Computed values

Q: What does r2SCAN give for Sb substituting for Nb in TaNbC2 (P-3m1) (25% Sb)?
A: The near-Fermi-level density of states (DOS, window half-width ≈ 0.4 eV) is 0.344 states/eV per atom.

Q: What does PBEsol give for the Cu_{Mn} defect in manganese diboride (MnB2) (P6/mmm) (substitution level 1/8)?
A: The near-Fermi-level density of states (DOS, window half-width ≈ 0.4 eV) is 0.330 states/eV per atom, the spin polarization ratio near the Fermi energy is 18.49 %, the total magnetization of the cell is 3.859 μB and the maximum local spin moment is 2.334 μB.

Q: What does GFN1-xTB (tight binding) give for SnSi7 (Pm)?
A: The near-Fermi-level density of states (DOS, window half-width ≈ 0.4 eV) is 0.090 states/eV per atom.

Q: What does LDA give for the v_{N}^× defect in zirconium nitride (ZrN) (P63/mmc) (36-atom supercell)?
A: The near-Fermi-level density of states (DOS, window half-width ≈ 0.4 eV) is 0.288 states/eV per atom.